First-principles data

* reaction Ru(chd)(CO)3* → Ru(CO)3* + chd* on Ru(10-15) precovered with 5.9 CO per nm², 1.69 nm² cell, chd: 1,3-cyclohexadiene: rev-vdW-DF2 (remark: this method missed its lab check on clean surfaces' barriers; the barrier may be far too high, as the path may not begin at the reactant's lowest pose; any barrier to entering the layer is left out; DFT didn't follow the whole path) E<sub>TS</sub> relative to the gas-phase reactant -2.63 eV
* reaction Rh(CH2CHCHCH2)(Cp)* → Rh(CH2CHCHCH2)* + (Cp)* on Rh(111) precovered with 7.6 CO per nm², 1.57 nm² cell: optB88-vdW//rev-vdW-DF2 (remark: the same calculation in rev-vdW-DF2 missed its lab check on clean surfaces' barriers; the top lies below the separated reactants or products) E<sub>TS</sub> relative to the gas-phase reactant -2.48 eV, ΔE<sub>TS</sub> relative to the clean surface (gas-phase reference for both) 0.34 eV
* Zn(C<sub>2</sub>H<sub>5</sub>)<sub>2</sub>(ads) → Zn(C<sub>2</sub>H<sub>5</sub>)(ads) + C<sub>2</sub>H<sub>5</sub>(ads) on Ir(111) at an acac precoverage of 3.1 nm⁻², 1.61 nm² cell, acac: acetylacetonate: optB88-vdW//rev-vdW-DF2 (remark: the same calculation in rev-vdW-DF2 missed its lab check on clean surfaces' barriers; the layer has a lower arrangement that the search missed; the layer rearranges into a higher form than its reference, and a lower one may exist; the search may have missed a lower arrangement of the layer; getting through the layer probably has a higher barrier) E<sub>TS</sub> relative to the gas-phase reactant 0.00 eV
* HCOOH(ads) → CHOH(ads) + O(ads) on acetylacetonate-covered Mo(110) (2.3 ligands/nm²), 1.75 nm² cell, acac: acetylacetonate: optB88-vdW//rev-vdW-DF2 (remark: the same calculation in rev-vdW-DF2 missed its lab check on clean surfaces' barriers; the layer has a lower arrangement that the search missed; any barrier to entering the layer is left out) E<sub>TS</sub> relative to the gas-phase reactant -1.17 eV